DFT results

Q: What does r²SCAN give for an O atom (bonded to 2 In and 3 Zn; 3.34 Å from the defect) at interstitial H (charge +1; as a hydroxyl; nearest metals Ga at 2.4 Å, Ga at 2.6 Å, Zn at 2.6 Å, Zn at 2.9 Å and Ga at 3.0 Å) in low-density a-InGaZnO4 (ρ = 5.53 g/cm³) (remark: not checked against measurements; a learned potential made the glass; without the cell's charged background, about 0.2 eV higher per unit of positive charge; with the core hole its sign may differ)?
A: The initial-state chemical shift of the O 1s binding energy from its mean in the defect-free film is 0.21 eV and the O 1s binding energy shift without final-state effects, relative to the same atom in the absence of the defect is -0.01 eV.

Task: estimate the TASK on r2SCAN geometries result for β-Ga2O3 (C2/m) with Zr on 4.17% of the Ga sites (1.6×10²¹ cm⁻³) (periodic array of neutral dopants, site beside 6 O, at the undoped r2SCAN lattice, site symmetry m, no spin-orbit coupling) (remark: not checked against measurements).
Answer: number of delocalised electrons contributed per dopant 1

Q: What does HSE06+rVV10 on r2SCAN+rVV10 geometries give for one Mo atom on free-standing pristine monolayer 1H-MoSe2 (remark: the same calculation in r2SCAN+rVV10 missed its lab check; a lower state that displaces an atom of the sheet isn't counted)?
A: The depth of the deepest binding site below the free-atom energy (positive if bound) is 2.09 eV.

Task: estimate the r2SCAN+rVV10//rev-vdW-DF2 result for SiH2Cl2(ads) on C54-TiSi2(111) (Si-term., 8.8 Br/nm² preadsorbed) (in-plane cell area 1.36 nm²) (remark: the same calculation in rev-vdW-DF2 missed its lab check on clean surfaces; the surface itself rearranges; the layer rearranges into a lower form than its reference; the search may have missed a lower arrangement of the layer; may include a further rebuilding of the surface; the layer is metastable).
Answer: chemisorption or physisorption energy (negative if bound) -0.32 eV